{"compound": "clean W(110) surface", "system": "reaction SiH3(nBu) → SiH2(nBu)* + H* (SiH3(nBu) = butylsilane), surface cell area 1.13 nm²", "method": "optB88-vdW//r2SCAN+rVV10", "remark": "not checked against measurements", "reaction energy (from the separated reactants to the adsorbed products, with the surface annealed) [eV]": -3.07}
{"compound": "Zr at the Σ5 (210)[001] symmetric tilt grain boundary in bcc Mo", "system": "one solute atom per 0.89 nm²", "method": "RPBE", "remark": "only its sign in r2SCAN was checked against measurements", "Rice-Wang change in the work of separation per solute atom (negative if embrittling) (solute at its most stable site on either fracture surface) [eV]": -0.45}
{"compound": "amorphous indium gallium zinc oxide with an atomic ratio of In:Ga:Zn = 2:3:1", "system": "Ga atom (bonded to 4 O; 3.07 Å from the defect) at an O vacancy holding one H (charge -1; as H on metal; the missing O was bonded to 1 In and 2 Ga; nearest metals Ga at 1.6 Å, Ga at 2.2 Å, In at 2.5 Å, Ga at 2.7 Å and Ga at 3.5 Å)", "method": "r2SCAN meta-GGA", "remark": "not checked against measurements; a learned potential made the glass; it may ionize in a larger cell; metals trap two of the electrons, and in HSE06 such forms are almost never as stable as charge +1; without the cell's charged background, about 0.2 eV higher per unit of positive charge; with the core hole its sign may differ", "initial-state Ga 1s binding-energy shift (relative to its element's mean in the defect-free film) [eV]": 0.11, "initial-state Ga 1s binding-energy shift (relative to the same atom without the defect) [eV]": -0.18}
{"compound": "Li2Tl", "space_group": "Cmcm", "system": "r2SCAN structure, axes a < c < b", "method": "LAK + Boltzmann transport with a constant relaxation time", "remark": "the same calculation in r2SCAN missed its lab check on Hall coefficients for a constant mean free path", "ordinary weak-field Hall coefficient at 295 K (negative if electron-like) (field along a) [×10⁻¹⁰ m³/C]": 1.56, "ordinary weak-field Hall coefficient at 295 K (negative if electron-like) (field along b) [×10⁻¹⁰ m³/C]": 0.934, "ordinary weak-field Hall coefficient at 295 K (negative if electron-like) (field along c) [×10⁻¹⁰ m³/C]": 1.01, "ordinary weak-field Hall coefficient at 295 K (negative if electron-like) (averaged over directions) [×10⁻¹⁰ m³/C]": 1.17}
{"compound": "NiAl", "space_group": "Pm-3m", "system": "free-standing 1.21 nm thick (110) film, 6 atomic layers, with 8.6 N atoms/nm² adsorbed in an ordered layer on the top face, 300 K, current along [001], by projection on atomic spheres", "method": "r2SCAN meta-GGA", "remark": "the adsorbed layer is unstable against desorbing as molecules", "share of the ballistic conductance (on the adsorbed N) [%]": 5.6, "share of the ballistic conductance (layer 1 from the top, Al/Ni) [%]": 16.1, "share of the ballistic conductance (layer 2 from the top, Al/Ni) [%]": 14.5, "share of the ballistic conductance (layer 3 from the top, Al/Ni) [%]": 14.6, "share of the ballistic conductance (layer 4 from the top, Al/Ni) [%]": 15.4, "share of the ballistic conductance (layer 5 from the top, Al/Ni) [%]": 16.4}
{"compound": "C2H5 adsorption on Si-terminated MnP-type RhSi(011), axes ordered b < a < c", "method": "rev-vdW-DF2", "net Bader charge on the adsorbate [e]": -0.63, "work function change on adsorption (one adsorbate per 1.58 nm²) [eV]": -0.09, "highest harmonic wavenumber of the adsorbate [cm-1]": 2994}
{"compound": "diamond cubic silicon", "system": "Sn–vacancy pair, charge -1, spin 1/2, about C2h symmetry, nucleus: Si with 3 Si at 2.34 to 2.40 Å and 1 Sn at 2.84 Å, with the most spin, mean of 4 alike", "method": "PBEsol on HSE06 geometries", "remark": "sensitive to the k-mesh; the isotropic part lacks core polarization", "isotropic ²⁹Si hyperfine coupling a [MHz]": -105, "axial ²⁹Si hyperfine coupling b (A∥ = a + 2b) [MHz]": -13.2}
{"compound": "amorphous Si3N4 with 4.3×10¹⁴ cm⁻² NH2 and 4.3×10¹⁴ cm⁻² NH", "system": "reaction [C4H10O3Si]H* + HfCp(NMe2)3 → [C4H10O3Si]Hf(C5H5)(NMe2)2* + HNMe2 (HfCp(NMe2)3 = (cyclopentadienyl)tris(dimethylamido)hafnium) at a full inhibitor layer of butyltrihydroxysilane (bound by Si(nBu)(OH)3 + NH2* → SiC4H11O3* + NH3; 3.4 per nm²), less one molecule per cell,, surface cell area 1.16 nm²", "method": "r2SCAN+rVV10", "remark": "one patch of a glass that a learned potential made; the reference layer relaxed to a lower form; the slab has a lower form", "reacting H-N distance at the transition state [Å]": 1.35, "reacting Hf-O distance at the transition state [Å]": 3.33, "reacting O-H distance at the transition state [Å]": 1.14, "reacting Hf-N distance at the transition state [Å]": 2.16}
{"compound": "gas-phase dissociative ionization e⁻ + Ti(vinyl)Cl3 → TiCl3⁺ + C2H3 + 2 e⁻", "method": "PBE0-D3(BJ)//ωB97X-D3(BJ)", "remark": "not checked against measurements", "thermochemical threshold energy at 0 K [eV]": 11.45}
{"compound": "LuCu2", "space_group": "Imma", "system": "crystal structure from r²SCAN, cell edges a, b, c in order of increasing length", "method": "LAK + Boltzmann transport with a constant relaxation time", "remark": "the same calculation in r2SCAN missed its lab check on Hall coefficients for a constant mean free path", "ordinary weak-field Hall coefficient at 295 K (negative if electron-like) (field along a) [×10⁻¹⁰ m³/C]": -0.466, "ordinary weak-field Hall coefficient at 295 K (negative if electron-like) (field along b) [×10⁻¹⁰ m³/C]": 0.080, "ordinary weak-field Hall coefficient at 295 K (negative if electron-like) (field along c) [×10⁻¹⁰ m³/C]": 1.35, "ordinary weak-field Hall coefficient at 295 K (negative if electron-like) (averaged over directions) [×10⁻¹⁰ m³/C]": 0.321}
{"compound": "transfer of SiI from adsorbed cyclo[C(CH2CH3)(SiI)CHCHCHCH] to the Si-terminated (111) face of NiSi2 to leave an adsorbed EtCp ligand", "method": "r2SCAN+rVV10//rev-vdW-DF2", "remark": "the same calculation in rev-vdW-DF2 missed its lab check", "activation barrier from the adsorbed reactant [eV]": 0.83}
{"compound": "an O vacancy near the interface of Si2N2O on Si(001)", "system": "0.1 Å into the Si from interface 2, at a site bonded to 2 Si, Fermi level at the VBM of Si, against O2 molecules", "method": "r2SCAN meta-GGA", "remark": "one site in one model; not checked against measurements", "formation energy (charge 0) [eV]": 5.35}
{"compound": "Ge-H bond cleavage in Ge(SiH3)2(OH)-H (SiGe cluster model) by aqueous OH⁻", "system": "associative pathway, 3 additional explicit waters, etchant concentration 1 mol/L", "method": "ωB97M-V/SMD//B3LYP-D4", "remark": "this method missed its lab check; no saddle was found, so a constrained structure stands in for it", "electronic energy of the second transition state relative to the separated reactants (Ge-H breaks) [kJ/mol]": 33.5}
{"compound": "zinc-blende-type GaN alloyed with Sc at a cation fraction of 41.7%", "system": "relaxed lattice parameters and positions (zero stress), one Ga28Sc20N48 SQS, no configurational averaging", "method": "DFT-LDA", "remark": "not checked against measurements", "energy relative to the wurtzite phase [meV per formula unit]": 28.8}
{"compound": "gas-phase dissociative electron attachment e⁻ + BHEt2 → BEt2⁻ + H", "method": "r2SCAN-D4//ωB97X-D3(BJ)", "remark": "not checked against measurements", "thermochemical threshold energy at 0 K [eV]": 4.11}
{"compound": "La5Ni2Al3", "space_group": "Cmcm", "system": "relaxed using the r2SCAN functional, b the shortest axis and a the longest", "method": "r2SCAN meta-GGA", "mean Fermi velocity [×10⁵ m/s]": 2.20}
{"compound": "elementary step W(CH2)* → W* + CH2* on the Si-terminated (112) surface of the tetragonal polymorph of WSi2", "method": "RPBE//rev-vdW-DF2", "remark": "this method puts whole depositions too far uphill; the surface itself rearranges", "reaction energy (each species adsorbed separately) [eV]": 0.54}
{"compound": "α-cristobalite SiO2(101) with 4.9 NH2 per nm²", "system": "reaction N-H* + MoCl5 → N-MoCl4* + HCl, 1.63 nm² cell, gas at 10 Pa", "method": "transition-state theory on HSE06-D3(BJ)//r2SCAN+rVV10", "remark": "r2SCAN+rVV10 missed its lab check on sticking probabilities; the adsorbed by-product has given its proton to another atom; the slab has a lower form; the surface is metastable, as it has a lower form", "log10 of the net rate per site in s⁻¹, ignoring competing reactions (150 °C)": 4.2, "log10 of the net rate per site in s⁻¹, ignoring competing reactions (250 °C)": 4.1, "log10 of the net rate per site in s⁻¹, ignoring competing reactions (350 °C)": 4.1, "log10 of the net rate per site in s⁻¹, ignoring competing reactions (450 °C)": 4.1}
{"compound": "single iridium adatom at an A-type step, with its square microfacet, on Ru(0001)", "method": "r2SCAN+rVV10", "remark": "this method missed its lab check on metal adatoms; the slab's magnetism may be an artefact", "adsorption energy at the step's foot, from the free atom (negative if bound) [eV]": -7.403}
{"compound": "bare amorphous InGaZnO4", "system": "surface Zn atom (bonded to 3 O, and to O of the adsorbate; 1.8 Å below the adsorbate-free surface's top heavy atom) beside intact adsorbed Mo(CO)6, coverage 0.86 per nm²", "method": "r2SCAN+rVV10", "remark": "one small patch, and a learned potential made the glass", "shortest bond length Zn-O [Å]": 1.88, "longest bond length Zn-O [Å]": 1.95, "bond length Zn-O (to the adsorbate) [Å]": 2.25}
{"compound": "amorphous In-Ga oxide (In:Ga = 1:1)", "system": "In atom (bonded to 5 O and 1 H; to 6 O without the defect; 1.97 Å from the defect) at an O vacancy holding two H (charge 0; as two H on metals; the missing O was bonded to 1 In and 2 Ga; nearest metals Ga at 1.8 Å, In at 2.1 Å, Ga at 2.9 Å, Ga at 3.0 Å and Ga at 3.3 Å)", "method": "r2SCAN meta-GGA", "remark": "not checked against measurements; a learned potential made the glass; includes a lasting rearrangement of the glass; with the core hole its sign may differ", "initial-state In 1s binding-energy shift (relative to its element's mean in the defect-free film) [eV]": 0.20, "initial-state In 1s binding-energy shift (relative to the same atom without the defect) [eV]": 0.29}
{"compound": "N on O's site with added F near the interface of amorphous Al2O3 on amorphous InGaZnO4", "system": "0.2 Å into the amorphous InGaZnO4 from interface 1", "method": "HSE06 hybrid DFT", "remark": "one site in one model; its depth differs with its charge; this method missed its lab check", "isotropic N-14 hyperfine coupling of the atom with the most spin (charge state +3) [MHz]": 13.5}
{"compound": "wurtzite ZnO", "space_group": "P63mc", "system": "interstitial N, net spin 0 μB at charge +3 and 1 μB at charge +2", "method": "DD-r2SCAN", "remark": "the same atoms are lower as another defect; one charge is never the lowest (negative U)", "transition level above valence band (+3/+2) [eV]": 0.98, "transition level below conduction band (+3/+2) [eV]": 2.37}
{"compound": "interstitial La in organosilicate glass (SiCOH) with a methyl-to-Si ratio of 1", "system": "charge state q = +1, arithmetic mean over cells", "method": "HSE06 on r2SCAN geometries", "remark": "not checked against measurements; the glass is a bond-switching model; charge or spin leaves the guest in some cells; a saddle is unconfirmed; a lower path may be missing", "barrier to migrate 10 Å from its lowest site [eV]": 3.91}
{"compound": "GeH3⁺ + TiCl3 + 2e⁻ fragmentation channel of gas-phase Ti(GeH3)Cl3 under electron impact", "method": "ωB97M-V//ωB97X-D3(BJ)", "remark": "not checked against measurements", "thermochemical threshold energy at 0 K [eV]": 9.36}
{"compound": "interstitial H near the interfaces of the HfO2/SiO2 stack on Si(110)", "system": "1.7 Å into the amorphous SiO2 from interface 4, the lower (110) face of Si against SiO2, bonded to 1 O at charge +1, bonded to 2 Hf at charge -1", "method": "r2SCAN meta-GGA", "remark": "one site in one model; shallow levels aren't counted; its depth differs with its charge", "stable charge with the Fermi level at the VBM of Si [e]": 1, "stable charge with the Fermi level at the CBM of Si [e]": -1}
{"compound": "cubic diamond (carbon)", "system": "Al–vacancy pair, most stable configuration of each charge state", "method": "DD-r2SCAN", "relaxation volume (charge -1, Fermi level at the valence band top) [Å³]": 4.9, "relaxation volume (charge -1, Fermi level at the conduction band bottom) [Å³]": 4.0, "slope of the formation energy with tensile biaxial strain in the (001) plane (charge -1, Fermi level at the valence band top) [meV/%]": -254, "slope of the formation energy with tensile strain under uniaxial stress along [110] (charge -1, Fermi level at the valence band top, minimum over orientations) [meV/%]": -248, "slope of the formation energy with tensile strain under uniaxial stress along [110] (charge -1, Fermi level at the valence band top, maximum over orientations) [meV/%]": -3}
{"compound": "an O vacancy in amorphous In-Ga-Zn oxide (In:Ga:Zn = 2:1:3)", "system": "162-atom sample no. 2", "method": "r2SCAN meta-GGA", "remark": "a learned potential made the glass; not checked against measurements; corrected for the glass's own relaxation", "long-range migration barrier from the deepest site (charge +2) [eV]": 0.85}
{"compound": "atomic Cl adsorbed on fluorinated monoclinic HfO2(001), with 7.6 bridging F per nm²", "system": "surface concentration 0.95E14 cm-2", "method": "rev-vdW-DF2//r2SCAN+rVV10", "remark": "not checked against measurements; one of several forms of this termination; the surface is metastable, as it has a lower form", "adsorption energy (negative if bound) [eV]": -1.17, "adsorption energy (against half a free Cl2 molecule) [eV]": 0.25}
{"compound": "Cr–Hg pair (neutral atoms, isolated)", "system": "lowest electronic state found, interaction energy divided by the bare nuclear Coulomb repulsion", "method": "scalar-relativistic r2SCAN", "remark": "not checked against measurements", "screening function (0.3 Å apart)": 0.115, "screening function (0.35 Å apart)": 0.0893, "screening function (0.4 Å apart)": 0.0695, "screening function (0.45 Å apart)": 0.0551, "screening function (0.5 Å apart)": 0.0443, "screening function (0.6 Å apart)": 0.0292}
{"compound": "gaseous Ru(CO)(PMe3)", "system": "name: carbonyl(trimethylphosphine)ruthenium", "method": "r2SCAN-D4//ωB97X-D3(BJ)", "remark": "not checked against measurements", "anion vertical detachment energy [eV]": 0.99}
{"compound": "Pt(111) clean surface", "system": "reaction MoO2Cl2 → MoOCl2* + O* (dissociative adsorption), 1.07 nm² supercell", "method": "rev-vdW-DF2//r2SCAN+rVV10", "remark": "r2SCAN+rVV10 missed its lab check on barriers; its electronic state is in doubt; other bonds change too", "activation barrier (from the start of the path) [eV]": 1.17, "transition-state energy (relative to the separated reactants) [eV]": -0.02, "reverse barrier [eV]": 0.37, "overall barrier (largest rise from any state to a later one) [eV]": 1.17}